Simulation summary

DFT-HSE06 predicts that a neutral Si-site vacancy (V_Si) in Hf2AlSi2 (space group Immm) (30 atoms per supercell) has a N(E) within ~0.4 eV of E_F of 0.286 states/eV per atom. DFT-PBEsol gives a neutral La-site vacancy (V_La) in La2ScFeO6 (space group P-1) (30-atom simulation cell, with respect to the elemental phases) (remark: not the ground state) an energy of formation of 7.5 eV. rVV10 predicts that CrAlSe3 (space group Cmc2_1) has a volume of 23 Å^3/atom. DFT-HSE06 predicts that a sheet of PdSeO3 (space group C2/m) (3 layers) has a VBM depth below vacuum of 6.2 eV. DFT-PBEsol predicts that K3NaOBr2 (space group I4mm) has an ω_max(Γ) of the simulation cell of 351.8 cm-1. PET-MAD-S 1.6 (machine-learned potential) gives PdSnTeSe3 (space group P2_1) a Debye temperature from elastic wave velocities of 147.8 K. PBEsol+D3(BJ) predicts that RbAlS2 (space group Ama2) has a computed widest band gap in the vicinity of the Fermi level of 3.147 eV and a computed energy gap between occupied and unoccupied states of 3.147 eV. vdW-DF3-opt2 gives ZrNi2Ge3 (space group I4/mmm) a N(E) within ~0.4 eV of E_F of 0.415 states/eV per atom. DFT-PBEsol gives Sr4IrAu (space group P4/mmm) (remark: without LO-TO splitting) a top zone-centre optical mode of 152 cm-1. PBEsol+D3(BJ) gives NaPSe3 (100) (space group P-1) (5.9 Å thin film) (remark: doubtful: it includes the strain energy of another functional's geometry) a surface formation energy of 0.3 J/m². r²SCAN+SOC predicts that Be on the Ru site (Be_Ru) in orthorhombic ruthenium diboride (1-in-8 replacement) has a substitution energy of 2.4 eV. DFT (LDA) predicts that TiTaNi2Si2 (010) (space group Amm2) (7.9 Å thin film) has an E_vac − E_F of 4.7 eV. DFT-r2SCAN gives a neutral Ga-site vacancy (V_Ga) in BaGa2Ge2 (space group Cmcm) (30 atoms per supercell) a mean outward relaxation of the nearest neighbours around the defect of -0.055 angstrom and a largest host-atom relaxation distance of 0.116 angstrom. AM05 predicts that Nb2AlSb3 (space group P-4m2) has a N(E) within ~0.4 eV of E_F of 0.299 states/eV per atom. DFT-r2SCAN predicts that neutral antisite Ni on the Bi sublattice (Ni_Bi) in half-Heusler GdNiBi (24 atoms per supercell) (remark: doubtful) has a net μ_spin per cell of 57.22 μ_B and a max. atomic spin moment m_s of 6.847 μ_B. PET-OMat-S (machine-learned potential) gives AlSnS2 (space group I4/mcm) a minimum optical phonon frequency ω_min at the Γ point (imaginary modes negative) of 48.68 cm-1. DFT-r2SCAN gives a neutral Sb-site vacancy (V_Sb) (next to 2 Al and 2 Ga) in ordered Ga0.5Al0.5Sb (space group P-4m2) (48 atoms per supercell) a computed energy gap between occupied and unoccupied states of 0.000 eV. DFT (LDA) gives Cl substituting for S (site 2 of 5) in Pb4Cd3S5Te2 (space group Cm) (20% Cl) a computed widest band gap in the vicinity of the Fermi level of 0.451 eV and a computed energy gap between occupied and unoccupied states of 0.000 eV. DFT-r2SCAN predicts that CuAgGa2Se4 (space group I-4) has a bulk modulus of 64 GPa. HISS predicts that the (111) surface of Ba6Sr2Pd (space group Fm-3m) (14.4 Å film) (remark: doubtful: it includes the strain energy of another functional's geometry) has a surface formation energy of 0.3 J/m². r²SCAN+rVV10 gives Ag on the Pt site (Ag_Pt) in Fe3Pt (space group R-3m) (1-in-8 replacement) a N(E) within ~0.4 eV of E_F of 0.568 states/eV per atom, a spin polarization P close to the Fermi level of -49.96 %, a net μ_spin per cell of 72.63 μ_B and a max. atomic spin moment m_s of 3.014 μ_B. DFT-HSE06 gives Ta3In (space group Pm-3n) a N(E) within ~0.4 eV of E_F of 1.025 states/eV per atom. TASK gives an isolated sheet of ordered MoTe1.5Se0.5 (remark: doubtful) an EA of 3.3 eV. DFT-PBEsol gives Mg2Zn4InGa3O12 (space group Pm) a ρ_calc of 5.381 g cm⁻³, an average nearest-neighbour interatomic distance of 1.956 angstrom, an a-axis lattice constant of 5.676 angstrom, a cell parameter along the b axis of 3.259 angstrom, a unit-cell parameter c of 13.91 angstrom and a lattice angle β of the conventional cell of 97.75 degrees.